First-principles data

With CHGNet 0.3.0+D3(BJ) (machine-learned potential), we obtain for La1 O12 Sb5 (space group R-3m, no. 166) ((0001) in-plane biaxial strain of +1.2%) an E_strain of 2.234 meV/atom and a mean in-plane stress σ∥ (positive = tensile) of 2.113 GPa.
Calculations on copper(I) sulfide (space group Cmcm, no. 63) with WC (remark: doubtful: it relaxed to a cell whose proportions differ from the given one's by over 8%) yield a modulus of rigidity (Hill average) of 23.23 GPa, a Hill-averaged Young's modulus of 61.80 GPa, a Poisson's ratio (Voigt–Reuss–Hill average) of 0.330, a longitudinal wave velocity of the polycrystalline aggregate of 3.991 km/s and a transverse elastic wave velocity in the polycrystal of 2.009 km/s.